Computed values

r²SCAN on HSE06 geometries run on monoclinic HfO₂, substitutional sulfur impurity at the oxygen site neighboring a substitutional sulfur impurity at the oxygen site (SO–SO), charge -1, spin 1/2, on the O site with 3 Hf at a mean 2.08 Å and the O site with 3 Hf at a mean 2.08 Å, about C1 symmetry, nucleus: Hf with 7 O at 2.07 to 2.29 Å, 3.09 Å from the atom with the most spin finished: net spin within the atom's Voronoi cell = 0.188 electrons
PBEsol on HSE06 geometries run on 4H-SiC, substitutional fluorine impurity at the carbon site neighboring a substitutional boron impurity at the silicon site (FC–BSi), 4H polytype, charge +1, spin 1/2, on the hexagonal site of Si and the quasi-cubic site of C, about C1 symmetry, nucleus: Si with 3 C at 1.84 to 1.85 Å, with the most spin (remark: this charge is never the stable one) finished: net spin within the atom's Voronoi cell = 0.330 electrons